Simulation summary

compound  symmetry  system  method  remark  calculated VBM–CBM gap [eV]  expt.
BaInO5Ta  -  slab cut parallel to the (110) plane, ~11 Å thick, indexed on the ordered crystal's axes, outermost Ba replaced by Ra  HSE06  -  4.1  -
Pt4Ni5  -  (100) film, about 8 Å thick ({110} on the underlying cubic axes)  r2SCAN  -  0.0  -
Mg4IrPtIn2  P-6m2  (11-20) surface, 11.5 Å film  PBEsol  -  0.0  -
RaTe  -  (110) film, about 13 Å thick, with Sr for the outermost Ra  HSE06  -  2.0  -
MoPd3  I4/mmm  -  rev-vdW-DF2  -  0.0  -
CuGePS  #160  (11-20) facet, 9.3 Å thin film  r2SCAN  -  0.3  -
AsBr6KLi2  #148  -  HSE06  -  4.0  -
Cd7GaMg  #42  -  HSE06  -  0.0  -
Co2BiO6  P-31m  (11-20) surface, 4.9 Å film  HSE06  doubtful  1.0  -
Ba2O8Sn3  #12  (110) facet, 5.7 Å thin film  HSE12  -  4.0  -
B2Tb  #191  (10-11) facet, 9.0 Å thin film  PBEsol  -  0.0  -
CuMg3Sc4  #123  (110) facet, 11.5 Å thin film  HSE06  -  0.0  -
MgCd4O5  I4/mmm  (110) surface, 6.9 Å film  HISS  -  2.1  -
BaBiCu  #109  (110) facet, 10.0 Å thin film  HISS  -  0.9  -
Cu2NiSn4  #166  (0001) facet, 8.8 Å thin film  HSE12s  -  0.0  -
Hf4S8Te2Zr  #12  -  HSE06+D3  -  0.5  -
Rb2PdO2  Immm  -  GW (G₀W₀@r2SCAN)  -  3.2  -
TiRhAs  P-62m  (10-10) surface, 22.3 Å film  OFR2  -  0.0  -
MoW  #67  (010) facet, 8.9 Å thin film  optB88-vdW  -  0.0  -
CaCoNi2Ga4  R-3m  -  r2SCAN+rVV10  -  0.0  -
GaTeSiAs  P3m1  sheet, 4 layers  HSE06+D3  doubtful  0.7  -
antifluorite GeMg2  -  (110) facet, 9.0 Å thin film  HISS  -  1.0  bulk GeMg2 (Fm-3m): band gap 0.53 eV (300 K, indirect)
ClMnS2Sb  #62  (010) facet, 5.7 Å thin film  PBEsol+DMFT  not the ground state  1.8  -
FeCuO  P4/nmm  sheet, 2 layers  PBEsol+DMFT  not the ground state  0.0  -
RhRu4Ti5  #123  (110) facet, 6.5 Å thin film  HSE12  -  0.0  -
Au2CuMg3Y3  #189  (10-10) facet, 13.0 Å thin film  HSE06  -  0.0  -
BaTaIr  P4/nmm  -  r2SCAN-L  -  0.0  -
NbN  I41md  -  LDA  -  0.3  NbN (δ, cubic, Fm-3m): band gap 0 eV (a metal, no gap)
IrSi2Y2  #127  (100) facet, 6.4 Å thin film  HISS+SOC  -  0.0  -
Ra2MgF6  I4/mmm  -  HSE06  -  8.5  -
MgSc4Y5  #123  (110) facet, 7.3 Å thin film  HSE06  -  0.0  -
OSZn2  #122  -  r2SCAN  -  1.7  ZnO0.5S0.5 (alloy): band gap 2.6 eV (films by pulsed laser deposition and ALD)